Calculated properties

1. rock salt GaN with Mg on 33.3% of the cation sites and Nb on 16.7% of the cation sites, stress-free, one quasi-random Ga24Mg16Nb8N48 cell: HSE06 on r2SCAN+rVV10 geometries (remark: not checked against measurements) valence-band-edge shift from the wurtzite phase, referenced to the anions -0.40 eV, ΔE_c relative to wurtzite (anion-aligned) -0.43 eV
2. layered hexagonal (held flat) GaN with Hf on 12.5% of the cation sites and compensating vacancies on 4.17% of the cation sites, stress-free, one quasi-random Ga40Hf6N48 cell: HSE06 on r2SCAN+rVV10 geometries (remark: not checked against measurements) valence-band-edge shift from the wurtzite phase, referenced to the anions 0.07 eV, ΔE_c relative to wurtzite (anion-aligned) -0.02 eV
3. zinc blende GaN co-doped with 33.3% Zn and 16.7% Ta on the cation sites, unstressed, disorder represented by a single Ga24Zn16Ta8N48 quasirandom cell: HSE06 on r2SCAN+rVV10 geometries (remark: not checked against measurements) valence-band-edge shift from the wurtzite phase, referenced to the anions -0.21 eV, ΔE_c relative to wurtzite (anion-aligned) -0.53 eV
4. AlN constrained to the flat-layered hexagonal structure with Sc (25% of total cations) segregated to every second cation layer along [0001], supercell of Al36Sc12N48, σ_ij = 0 for all components: HSE06 on r2SCAN+rVV10 geometries (remark: not checked against measurements) valence-band-edge shift from the wurtzite phase, referenced to the anions 1.35 eV, ΔE_c relative to wurtzite (anion-aligned) 0.03 eV
5. zinc blende Al0.67Sc0.33N with Ca on 6.25% of the cation sites and compensating vacancies on 2.08% of the N sites, stress-free, one quasi-random Al29Sc16Ca3N47 cell: HSE06 on r2SCAN+rVV10 geometries (remark: not checked against measurements) valence-band-edge shift from the wurtzite phase, referenced to the anions 0.09 eV, ΔE_c relative to wurtzite (anion-aligned) -0.93 eV
6. layered hexagonal Al0.67Sc0.33N doped with 12.5 cat% Y, held flat, unstressed, disorder represented by a single Al26Sc16Y6N48 quasirandom cell: HSE06 on r2SCAN+rVV10 geometries (remark: not checked against measurements) valence-band-edge shift from the wurtzite phase, referenced to the anions 1.22 eV, ΔE_c relative to wurtzite (anion-aligned) -0.75 eV
7. rock salt AlN with Ge on 12.5% of the cation sites and compensating vacancies on 4.17% of the cation sites, stress-free, one quasi-random Al40Ge6N48 cell: HSE06 on r2SCAN+rVV10 geometries (remark: not checked against measurements) valence-band-edge shift from the wurtzite phase, referenced to the anions -0.57 eV, ΔE_c relative to wurtzite (anion-aligned) -0.22 eV
8. layered hexagonal Al0.67Sc0.33N co-doped with 2.08 cat% Mg and 2.08 cat% Ti, held flat, unstressed, disorder represented by a single Al30Sc16TiMgN48 quasirandom cell: HSE06 on r2SCAN+rVV10 geometries (remark: not checked against measurements) valence-band-edge shift from the wurtzite phase, referenced to the anions 1.21 eV, ΔE_c relative to wurtzite (anion-aligned) -0.35 eV
9. rs-AlN with 20.8 cation% Sc, unstressed, disorder represented by a single Al38Sc10N48 quasirandom cell: HSE06 on r2SCAN+rVV10 geometries (remark: not checked against measurements) valence-band-edge shift from the wurtzite phase, referenced to the anions 1.10 eV, ΔE_c relative to wurtzite (anion-aligned) -0.75 eV
10. zinc blende GaN with Sr on 8.33% of the cation sites and Sn on 8.33% of the cation sites, stress-free, one quasi-random Ga40Sr4Sn4N48 cell: HSE06 on r2SCAN+rVV10 geometries (remark: not checked against measurements) valence-band-edge shift from the wurtzite phase, referenced to the anions 0.08 eV, ΔE_c relative to wurtzite (anion-aligned) -0.12 eV
11. zinc blende AlN co-doped with 4.17% Li and 8.33% Ti on the cation sites, unstressed, disorder represented by a single Al42Ti4Li2N48 quasirandom cell: HSE06 on r2SCAN+rVV10 geometries (remark: not checked against measurements) valence-band-edge shift from the wurtzite phase, referenced to the anions 0.17 eV, ΔE_c relative to wurtzite (anion-aligned) -1.02 eV
12. zinc blende GaN co-doped with 12.5% Sr and 12.5% Ti on the cation sites, unstressed, disorder represented by a single Ga36Sr6Ti6N48 quasirandom cell: HSE06 on r2SCAN+rVV10 geometries (remark: not checked against measurements) valence-band-edge shift from the wurtzite phase, referenced to the anions -0.12 eV, ΔE_c relative to wurtzite (anion-aligned) -0.07 eV
13. layered hexagonal GaN doped with 12.5 cat% B, held flat, unstressed, disorder represented by a single Ga42B6N48 quasirandom cell: HSE06 on r2SCAN+rVV10 geometries (remark: not checked against measurements) valence-band-edge shift from the wurtzite phase, referenced to the anions 0.07 eV, ΔE_c relative to wurtzite (anion-aligned) -0.28 eV
14. zinc blende ZnO with Be on 50% of the cation sites, stress-free, one quasi-random Zn24Be24O48 cell: HSE06 on r2SCAN+rVV10 geometries (remark: not checked against measurements) valence-band-edge shift from the wurtzite phase, referenced to the anions -0.01 eV, ΔE_c relative to wurtzite (anion-aligned) -0.11 eV
15. cubic rocksalt (B1) GaN with calcium and germanium substituting 8.33% and 8.33% of the cations, respectively, unstressed, disorder represented by a single Ga40Ca4Ge4N48 quasirandom cell: HSE06 on r2SCAN+rVV10 geometries (remark: not checked against measurements) valence-band-edge shift from the wurtzite phase, referenced to the anions 0.00 eV, ΔE_c relative to wurtzite (anion-aligned) -0.45 eV
16. cation-deficient rocksalt Al0.75Sc0.25N with 6.25% Zr and 2.08% compensating vacancies on the cation sublattice, unstressed, disorder represented by a single Al32Sc12Zr3N48 quasirandom cell: HSE06 on r2SCAN+rVV10 geometries (remark: not checked against measurements) valence-band-edge shift from the wurtzite phase, referenced to the anions 0.34 eV, ΔE_c relative to wurtzite (anion-aligned) -1.12 eV
17. rock salt GaN with Sb on 8.33% of the cation sites, stress-free, one quasi-random Ga44Sb4N48 cell: HSE06 on r2SCAN+rVV10 geometries (remark: not checked against measurements) valence-band-edge shift from the wurtzite phase, referenced to the anions 0.29 eV, ΔE_c relative to wurtzite (anion-aligned) -0.85 eV
18. h-BN-like bulk AlN (layers kept flat) with 25 cat.% B filling consecutive basal planes one at a time, supercell of Al36B12N48, σ_ij = 0 for all components: HSE06 on r2SCAN+rVV10 geometries (remark: not checked against measurements) valence-band-edge shift from the wurtzite phase, referenced to the anions 0.36 eV, ΔE_c relative to wurtzite (anion-aligned) -0.13 eV
19. zb-AlN:Yb with Yb on 33.3% of cation sites, unstressed, disorder represented by a single Al32Yb16N48 quasirandom cell: HSE06 on r2SCAN+rVV10 geometries (remark: not checked against measurements; 4f levels left out) valence-band-edge shift from the wurtzite phase, referenced to the anions -0.06 eV, ΔE_c relative to wurtzite (anion-aligned) -0.38 eV
20. rock salt ZnO with Ca on 4.17% of the cation sites, stress-free, one quasi-random Zn46Ca2O48 cell: HSE06 on r2SCAN+rVV10 geometries (remark: not checked against measurements) valence-band-edge shift from the wurtzite phase, referenced to the anions 0.02 eV, ΔE_c relative to wurtzite (anion-aligned) 0.25 eV
21. rs-Al0.67Sc0.33N with 25 cation% Ga, unstressed, disorder represented by a single Al20Sc16Ga12N48 quasirandom cell: HSE06 on r2SCAN+rVV10 geometries (remark: not checked against measurements) valence-band-edge shift from the wurtzite phase, referenced to the anions 0.91 eV, ΔE_c relative to wurtzite (anion-aligned) -0.80 eV
22. zinc blende Al0.67Sc0.33N with Ca on 18.8% of the cation sites and compensating vacancies on 6.25% of the N sites, stress-free, one quasi-random Al23Sc16Ca9N45 cell: HSE06 on r2SCAN+rVV10 geometries (remark: not checked against measurements) valence-band-edge shift from the wurtzite phase, referenced to the anions -0.04 eV, ΔE_c relative to wurtzite (anion-aligned) -0.18 eV
23. zinc blende GaN co-doped with 8.33% Zn and 8.33% Hf on the cation sites, unstressed, disorder represented by a single Ga40Zn4Hf4N48 quasirandom cell: HSE06 on r2SCAN+rVV10 geometries (remark: not checked against measurements) valence-band-edge shift from the wurtzite phase, referenced to the anions 0.15 eV, ΔE_c relative to wurtzite (anion-aligned) -0.16 eV
24. zb-Ga0.75Sc0.25N:La with La on 8.33% of cation sites, unstressed, disorder represented by a single Ga32Sc12La4N48 quasirandom cell: HSE06 on r2SCAN+rVV10 geometries (remark: not checked against measurements) valence-band-edge shift from the wurtzite phase, referenced to the anions -0.11 eV, ΔE_c relative to wurtzite (anion-aligned) -0.20 eV
25. cubic rocksalt (B1) GaN with zinc and titanium substituting 8.33% and 8.33% of the cations, respectively, unstressed, disorder represented by a single Ga40Zn4Ti4N48 quasirandom cell: HSE06 on r2SCAN+rVV10 geometries (remark: not checked against measurements) valence-band-edge shift from the wurtzite phase, referenced to the anions 0.00 eV, ΔE_c relative to wurtzite (anion-aligned) -0.49 eV
26. rs-AlN with 16.7 cation% Y, unstressed, disorder represented by a single Al40Y8N48 quasirandom cell: HSE06 on r2SCAN+rVV10 geometries (remark: not checked against measurements) valence-band-edge shift from the wurtzite phase, referenced to the anions 0.94 eV, ΔE_c relative to wurtzite (anion-aligned) -0.42 eV
27. rs-AlN with 33.3 cation% Dy, unstressed, disorder represented by a single Al32Dy16N48 quasirandom cell: HSE06 on r2SCAN+rVV10 geometries (remark: not checked against measurements; 4f levels left out) valence-band-edge shift from the wurtzite phase, referenced to the anions 0.66 eV, ΔE_c relative to wurtzite (anion-aligned) -0.52 eV
28. zb-Al0.67Sc0.33N:La with La on 16.7% of cation sites, unstressed, disorder represented by a single Al24Sc16La8N48 quasirandom cell: HSE06 on r2SCAN+rVV10 geometries (remark: not checked against measurements) valence-band-edge shift from the wurtzite phase, referenced to the anions -0.08 eV, ΔE_c relative to wurtzite (anion-aligned) -0.05 eV
29. layered hexagonal AlN co-doped with 4.17 cat% Ca and 2.08 cat% Ta, held flat, unstressed, disorder represented by a single Al45Ca2TaN48 quasirandom cell: HSE06 on r2SCAN+rVV10 geometries (remark: not checked against measurements) valence-band-edge shift from the wurtzite phase, referenced to the anions 0.71 eV, ΔE_c relative to wurtzite (anion-aligned) 0.01 eV
30. zinc blende AlN co-doped with 8.33% Ca and 8.33% Si on the cation sites, unstressed, disorder represented by a single Al40Ca4Si4N48 quasirandom cell: HSE06 on r2SCAN+rVV10 geometries (remark: not checked against measurements) valence-band-edge shift from the wurtzite phase, referenced to the anions 0.17 eV, ΔE_c relative to wurtzite (anion-aligned) -0.78 eV
31. zb-Al0.67Sc0.33N:Ti with Ti on 6.25% of cation sites and compensating cation vacancies on 2.08%, unstressed, disorder represented by a single Al28Sc16Ti3N48 quasirandom cell: HSE06 on r2SCAN+rVV10 geometries (remark: not checked against measurements) valence-band-edge shift from the wurtzite phase, referenced to the anions 0.25 eV, ΔE_c relative to wurtzite (anion-aligned) -0.62 eV
32. layered hexagonal ZnO doped with 8.33 cat% Cd, held flat, unstressed, disorder represented by a single Zn44Cd4O48 quasirandom cell: HSE06 on r2SCAN+rVV10 geometries (remark: not checked against measurements) valence-band-edge shift from the wurtzite phase, referenced to the anions -0.12 eV, ΔE_c relative to wurtzite (anion-aligned) 0.03 eV